Within r2SCAN + a Boltzmann size-effect model, Ni₃Sn₄ in C2/m (J ⟂ [11̄0] within the (111) surface plane, single crystal, Fuchs-Sondheimer-type diffuse surfaces with p = 0) (remark: not checked against measurements; its bulk resistivity comes from a calculation that missed its lab check) is found to have a thin-film resistivity at 295 K and 5 nm thickness of 28.8 μΩ·cm, a thin-film resistivity at 295 K and 10 nm thickness of 20.4 μΩ·cm and a thin-film resistivity at 295 K and 20 nm thickness of 16.0 μΩ·cm.